Calculated properties

A neutral aluminum vacancy (V_Al) in SrCaAl2O6 (space group P4/mmm, No. 123) (30-atom cell, from the pure elements) was studied in AM05 (remark: doubtful: it includes the strain energy of another functional's geometry), where its energy of formation equals 12.1 eV.

Within DFT (PBEsol), titanium orthosilicate (space group P2/c, No. 13) is found to have an average volume per atom of 10 Å³ per atom.

Al2Ga2PAs3 (space group Pm, No. 6) was studied in DFT (PBEsol), where its a-axis lattice constant equals 5.608 angstrom, its lattice constant b equals 3.971 angstrom and its lattice parameter c equals 7.951 angstrom.

Experimentally, Mg3Bi2 (amorphous) has an optical gap of 0.26 eV (film, 85 K, as deposited, unannealed, optical absorption). Within DFT (PBE), α-magnesium bismuthide is found to have a theoretical E_gap of 0.0 eV.

The (10-10) surface of α-nickel(II) sulfide (5.9 Å film) was studied in DFT (PBEsol) (remark: doubtful), where its near-Fermi-level density of states (DOS, window half-width ≈ 0.2 eV) equals 0.559 states/eV per atom.

Within DFT (PBEsol), Th4O4Se3S (space group I4mm, No. 107) is found to have a CBM effective mass of 0.46 mₑ.

Within PET-MAD-S 1.6 (machine-learned potential), the (110) surface of ordered Hf0.5Ti0.5N (space group P4/mmm, No. 123) (4.3 Å film) is found to have a surface formation energy of 1.5 J/m².

The (110) surface of GaNbO4 (space group C2/m) (7.2 Å film) was studied in r2SCAN meta-GGA, where its CBM depth below vacuum equals 3.6 eV.

Within rev-vdW-DF2, a tin dopant on an antimony site (Sn_Sb) (site 2 of 2) in GST124 (space group R3m, No. 160) (1 in 8) is found to have a substitution energy of -0.4 eV.

Within revPBE+D3(BJ), Cu2HgSnS4 (space group I-42m) is found to have a theoretical HOMO-LUMO energy gap ΔE_HL of 0.024 eV.

CuAu-type In0.5Ga0.5As was studied in DFT (PBEsol), where its a-axis lattice constant equals 4.155 angstrom and its lattice parameter c equals 5.904 angstrom.

The (100) surface of NaPd3 (space group I4/mmm, No. 139) (3.9 Å film) was studied in DFT (PBEsol), where its average distance from each atom to its closest neighbor equals 2.628 angstrom, its extent of the slab's atomic coordinates along the surface normal equals 3.674 angstrom and its shortest nearest-neighbor distance equals 2.534 angstrom.

Within PBE+D3(BJ), a 2D slab of alpha-zirconium nitride iodide (2 layers) is found to have a theoretical E_g^dir of 1.298 eV.

Within PBE+D3(BJ), a 2D slab of TiPtSe2Te2 (space group P3m1, No. 156) (1 layer) is found to have a cleavage energy of 0.6 J/m².

Zn2GaAlIn2O8 (space group C2/m, No. 12) was studied in HSE06@PBE, where its theoretical E_gap equals 3.2 eV.

Fe3Rh3SiGe2 (space group P-6, No. 174) was studied in rev-vdW-DF2, where its near-Fermi-level density of states (DOS, window half-width ≈ 0.4 eV) equals 0.846 states/eV per atom, its DOS spin polarization near E_F equals -60.30 % and its largest on-site spin moment equals 2.608 Bohr magnetons.